Computed values

Within DFT (PBEsol), alpha-quartz silica in P3_221 (uniaxial strain ∥ [1-100]: +1.5%) is found to have a lattice parameter a of 5.012 Å, a lattice parameter c of 5.446 Å, a mass per unit volume of 2.547 g/cm^3, a mean distance to the closest neighbouring atom of 1.621 Å, a shortest Si nearest-neighbour distance of 1.620 Å and a largest Si–ligand distance in the first coordination shell of 1.625 Å. In the lab, unstrained SiO2 (quartz, P3121) shows a = 4.91, c = 5.394 Å. In the lab, unstrained SiO2 (β-quartz (low-temperature form, trigonal), P3121) shows a density of 2.65 g/cm³ (293 K). Within DFT (PBEsol), PbHgAuP2 in Cm (uniaxial strain ∥ [001]: -1.2%) is found to have a lattice parameter a of 11.32 Å, a b of 3.240 Å, a lattice parameter c of 12.40 Å, a mass per unit volume of 10.15 g/cm^3, a mean distance to the closest neighbouring atom of 2.500 Å and a shortest Pb nearest-neighbour distance of 2.893 Å. Cd2CaSrO4 in P4/mmm was studied in DFT (PBEsol), where its lattice parameter a equals 4.291 Å, its lattice parameter c equals 6.489 Å, its mass per unit volume equals 5.788 g/cm^3 and its mean distance to the closest neighbouring atom equals 2.282 Å. Within DFT (PBE), Zr2CaBaO6 in P4/mmm (at 2.5 GPa) is found to have a lattice parameter a of 4.154 Å, a lattice parameter c of 8.303 Å, a mass per unit volume of 5.283 g/cm^3, a mean distance to the closest neighbouring atom of 2.233 Å, a shortest Zr nearest-neighbour distance of 2.029 Å and a largest Zr–ligand distance in the first coordination shell of 2.123 Å. Within DFT (PBE), GeSi2O6 in C2 (-0.5% equibiaxial strain in (001)) is found to have a lattice parameter a of 8.763 Å, a b of 4.980 Å, a lattice parameter c of 5.586 Å, a mass per unit volume of 3.063 g/cm^3, a mean distance to the closest neighbouring atom of 1.644 Å and a shortest Ge nearest-neighbour distance of 1.752 Å. ordered Ge1.5Si1.5N4 in C2 was studied in DFT (PBEsol), where its lattice parameter a equals 9.368 Å, its b equals 6.640 Å, its lattice parameter c equals 6.578 Å, its mass per unit volume equals 4.709 g/cm^3, its mean distance to the closest neighbouring atom equals 1.764 Å and its angle between the a and c axes of the conventional cell equals 134.5 deg. Within DFT (PBEsol), cubic ZrO2 in Fm-3m (at 3 GPa) is found to have a lattice parameter a of 5.048 Å, a mass per unit volume of 6.363 g/cm^3, a mean distance to the closest neighbouring atom of 2.186 Å, a shortest Zr nearest-neighbour distance of 2.186 Å, a largest Zr–ligand distance in the first coordination shell of 2.186 Å and a volume change of -1.141 %. Measurements on ZrO2 (cubic, Fm-3m) at ambient pressure find a density of 5.9 g/cm³ (stabilised with CaO). Measurements on ZrO2 (fluorite, Fm-3m) at ambient pressure find a = 5.08 Å. Within rev-vdW-DF2, Ge2BiSb3Te8 in Pm (-1.6% equibiaxial strain in (001)) is found to have a lattice parameter a of 7.330 Å, a b of 4.234 Å, a lattice parameter c of 14.21 Å, a mass per unit volume of 6.649 g/cm^3, a mean distance to the closest neighbouring atom of 2.975 Å and a shortest Te nearest-neighbour distance of 2.829 Å.